TPSS run on Sr4Ir4AlGaSi2 (space group I4mm, #107) (remark: doubtful: it includes the strain energy of another functional's geometry) finished: energy of mixing ΔE_mix (reference states: Sr2Ir2GaSi and Sr2Ir2AlSi, both in space group P4mm) = -0.440 meV per atom